First-principles data

1. H2 adsorbed on the CH3-precovered (8.6 nm⁻²), Al/Sc-terminated Al3Sc(111) surface, 1.16 nm² cell: rev-vdW-DF2 net Bader charge on the adsorbate -0.01 e, work function change on adsorption -0.01 eV, highest harmonic wavenumber of the adsorbate 4268 cm-1
2. Ru(C6H6)(chd) adsorbed on Ru(10-15) precovered with 1.2 chd per nm², 1.69 nm² cell, chd: 1,3-cyclohexadiene: rev-vdW-DF2 (remark: an adsorbate's ring lies on the surface, and has nearly left its metal) net Bader charge on the adsorbate -0.46 e, work function change on adsorption -0.65 eV, highest harmonic wavenumber of the adsorbate 3090 cm-1
3. CH3CH(CH)N adsorbed on Co/Si-terminated CoSi2(110): rev-vdW-DF2 net Bader charge on the adsorbate -2.56 e, work function change on adsorption (one adsorbate per 1.21 nm²) -0.45 eV, highest harmonic wavenumber of the adsorbate 3024 cm-1
4. CH3C(O)CHC(CH2)O adsorbed on the Ir(100) surface: rev-vdW-DF2 net Bader charge on the adsorbate -0.93 e, work function change on adsorption (one adsorbate per 1.19 nm²) -0.86 eV, highest harmonic wavenumber of the adsorbate 3087 cm-1
5. MoO2Br2 on Mo(321) with 7.2 preadsorbed CH3 per nm², 1.11 nm² cell: rev-vdW-DF2 (remark: the layer rearranges into a higher form than its reference, and a lower one may exist; the search may have missed a lower arrangement of the layer) net Bader charge on the adsorbate -2.17 e, work function change on adsorption 0.73 eV, highest harmonic wavenumber of the adsorbate 569 cm-1
6. MoF6 adsorbed on hydroxylated wurtzite ZnO(0001) with 5.6 bridging OH per nm², coverage 0.92 per nm², intact: r2SCAN+rVV10 (remark: partly dissociated, with a bond stretched by over 18%; the slab has an unscreened polarization field; a bond of the surface opens) net Bader charge on the adsorbate -0.89 e, vacuum level shift on adsorption 2.51 eV
7. CH3CHCH2 adsorbed on Si-terminated PtSi(011) (b < a < c) precovered with 15.8 Si nm⁻², 1.58 nm² cell: rev-vdW-DF2 (remark: the surface itself rearranges; the search may have missed a lower arrangement of the layer) net Bader charge on the adsorbate -1.22 e, work function change on adsorption -0.31 eV, highest harmonic wavenumber of the adsorbate 3001 cm-1
8. atomic H adsorbed on Ni-terminated δ-Ni2Si(100) (axes b < a < c) precovered with 11.5 H per nm², 1.05 nm² cell: rev-vdW-DF2 net Bader charge on the adsorbate -0.42 e, work function change on adsorption 0.00 eV, highest harmonic wavenumber of the adsorbate 1561 cm-1
9. Zr(NEtMe)4 adsorbed on Ge(100)-(2×1), with one Cl on each dimer atom, coverage 0.39 per nm², intact: r2SCAN+rVV10 (remark: the gap nearly closes, so it's sensitive to the cell and method; at best metastable, as a reacted form is lower in r2SCAN+rVV10) net Bader charge on the adsorbate 0.18 e, vacuum level shift on adsorption -0.33 eV
10. Zr(cyclo[CCHCHCHCH])CpCl2 adsorbed on Al-terminated D023-ZrAl3(110): rev-vdW-DF2 net Bader charge on the adsorbate -1.67 e, work function change on adsorption (one adsorbate per 2.45 nm²) -0.15 eV, highest harmonic wavenumber of the adsorbate 3179 cm-1
11. Ti(HCl)Cp(NH)Cl2 adsorbed on N/Ti-terminated TiN(100): rev-vdW-DF2 (remark: a bond is so stretched that an adsorbate may be little more than its pieces; some starts fell apart, so it may be short-lived) net Bader charge on the adsorbate -1.19 e, work function change on adsorption (one adsorbate per 1.34 nm²) 0.63 eV, highest harmonic wavenumber of the adsorbate 3410 cm-1
12. NiCl2 adsorbed on the CH3-precovered (5.2 nm⁻²), Ni/Si-terminated NiSi(111) surface, 1.16 nm² cell: rev-vdW-DF2 (remark: the layer rearranges into a higher form than its reference, and a lower one may exist; it may split as it lands) net Bader charge on the adsorbate -1.15 e, work function change on adsorption 0.30 eV, highest harmonic wavenumber of the adsorbate 298 cm-1
13. COOH adsorbed on Rh(211) precovered with 5.6 CO per nm², 1.07 nm² cell: rev-vdW-DF2 net Bader charge on the adsorbate -0.17 e, work function change on adsorption -0.04 eV, highest harmonic wavenumber of the adsorbate 3529 cm-1
14. SiH2Cl adsorbed on a silicon-terminated NbSi2(10-12) slab precovered with 16.3 fluorine atoms per nm², 1.53 nm² cell: rev-vdW-DF2 (remark: the surface itself rearranges; the layer rearranges into a higher form than its reference, and a lower one may exist; the layer has a lower arrangement that the search missed; may include a further rebuilding of the surface) net Bader charge on the adsorbate 0.21 e, work function change on adsorption -0.19 eV, highest harmonic wavenumber of the adsorbate 2180 cm-1
15. NH2 on GaN(10-10) with every top Ga capped by one OH and every top N capped by one H, coverage 1.01 per nm², intact: r2SCAN+rVV10 net Bader charge on the adsorbate -0.01 e, vacuum level shift on adsorption -0.13 eV, magnitude of the adsorbate's Hirshfeld spin moment 0.94 μB
16. Al(CH3)2Cl adsorbed on Al/Ir-terminated IrAl(110) precovered with 15.6 Ir per nm², 1.02 nm² cell: rev-vdW-DF2 (remark: a bond is so stretched that an adsorbate may be little more than its pieces; an adsorbed state may be short-lived; it may split as it lands) net Bader charge on the adsorbate 0.70 e, work function change on adsorption -0.59 eV, highest harmonic wavenumber of the adsorbate 3021 cm-1
17. acetic acid adsorbed on fluorinated α-Al2O3(1-102), with 8.2 terminal F and 8.2 bridging F per nm², coverage 0.82 per nm², intact: r2SCAN+rVV10 (remark: the surface is metastable, as it has a lower form; a bond of the surface opens) net Bader charge on the adsorbate 0.05 e, vacuum level shift on adsorption -2.05 eV
18. HNMe2 adsorbed on β-Si3N4(0001) with 6.0 Cl and 6.0 NH per nm², coverage 0.67 per nm², intact: r2SCAN+rVV10 net Bader charge on the adsorbate 0.01 e, vacuum level shift on adsorption -0.21 eV
19. CH4 adsorbed on Ru/Si-terminated CsCl-type RuSi(110) precovered with 8.2 CH3 per nm², 0.97 nm² cell: rev-vdW-DF2 (remark: the surface itself rearranges) net Bader charge on the adsorbate 0.00 e, work function change on adsorption -0.04 eV, highest harmonic wavenumber of the adsorbate 3060 cm-1
20. SiH2Cl2 adsorbed on Co/Si-terminated CoSi(100) precovered with 1.9 (Cp) per nm², 1.56 nm² cell: rev-vdW-DF2 net Bader charge on the adsorbate -0.33 e, work function change on adsorption 0.26 eV, highest harmonic wavenumber of the adsorbate 2121 cm-1
21. Hf(NEtMe)4 adsorbed on bare Al(111), coverage 0.69 per nm², intact: r2SCAN+rVV10 (remark: some Bader basins are ill defined) net Bader charge on the adsorbate -0.59 e
22. MoO2 adsorbed on the Si-terminated Mo3Si(110) surface precovered with 14.8 Si atoms/nm², 1.35 nm² cell: rev-vdW-DF2 (remark: the surface itself rearranges; a ligand has nearly left the adsorbed molecule; the layer has a lower arrangement that the search missed) net Bader charge on the adsorbate -1.18 e, work function change on adsorption 0.18 eV, highest harmonic wavenumber of the adsorbate 906 cm-1
23. SiHCl3 adsorbed on the CH3-precovered, Si-terminated C54-TiSi2(111) surface (8.8 CH3/nm²), 1.36 nm² cell: rev-vdW-DF2 (remark: the surface itself rearranges; may include a further rebuilding of the surface) net Bader charge on the adsorbate -0.01 e, work function change on adsorption 0.19 eV, highest harmonic wavenumber of the adsorbate 2214 cm-1
24. SiH3N(CH3)2 adsorbed on (112)-oriented, Si-terminated tetragonal WSi2 after prior adsorption of 14.5 F atoms/nm², 1.24 nm² cell: rev-vdW-DF2 (remark: the surface itself rearranges; the layer rearranges into a higher form than its reference, and a lower one may exist; the layer has a lower arrangement that the search missed; may include a further rebuilding of the surface) net Bader charge on the adsorbate 0.18 e, work function change on adsorption -1.10 eV, highest harmonic wavenumber of the adsorbate 3138 cm-1
25. Si2H6 adsorbed on a MnP-type RhSi(011) slab (axes b < a < c), Si-terminated and precovered with 10.1 F per nm², 1.58 nm² cell: rev-vdW-DF2 (remark: the surface itself rearranges; an adsorbed state may be short-lived; the layer has a lower arrangement that the search missed; may include a further rebuilding of the surface) net Bader charge on the adsorbate 0.47 e, work function change on adsorption -0.48 eV, highest harmonic wavenumber of the adsorbate 2199 cm-1
26. EtOH adsorbed on GaAs(100)-(2×2), ending in As dimers with one H each, coverage 0.78 per nm², intact: r2SCAN+rVV10 net Bader charge on the adsorbate -0.04 e, vacuum level shift on adsorption -0.31 eV
27. H2 adsorbed on a silicon-terminated NiSi2(111) slab precovered with 13.0 nickel atoms per nm², 1.15 nm² cell: rev-vdW-DF2 net Bader charge on the adsorbate -0.01 e, work function change on adsorption -0.20 eV, highest harmonic wavenumber of the adsorbate 3074 cm-1
28. AlH(CH3)* on acac-precovered Al-terminated RuAl(100) (2.5 acac per nm²), 1.61 nm² cell, acac: acetylacetonate: rev-vdW-DF2 net Bader charge on the adsorbate 0.50 e, work function change on adsorption -0.01 eV, highest harmonic wavenumber of the adsorbate 3035 cm-1
29. ZnEt2 adsorbed on zinc-blende ZnS(110), with one H2S for each top Zn, a third of them split into SH and H, coverage 0.82 per nm², intact: r2SCAN+rVV10 net Bader charge on the adsorbate -0.03 e, vacuum level shift on adsorption 0.07 eV
30. Pd(111) with adsorbed CO2 and no other surface species or termination layer, coverage 0.95 per nm², intact: r2SCAN+rVV10 net Bader charge on the adsorbate -0.04 e, work function change on adsorption -0.14 eV
31. AlMe2(OiPr) adsorbed on bare monoclinic HfO2(001), coverage 0.95 per nm², intact: r2SCAN+rVV10 (remark: the surface is metastable, as it has a lower form; at best metastable, as a reacted form is lower in r2SCAN+rVV10; a bond of the surface opens) net Bader charge on the adsorbate 0.14 e, vacuum level shift on adsorption -0.37 eV
32. ClF3 adsorbed on bare Pt(111), coverage 0.94 per nm², intact: r2SCAN+rVV10 (remark: at best metastable, as a reacted form is lower in r2SCAN+rVV10) net Bader charge on the adsorbate -0.11 e, work function change on adsorption -0.03 eV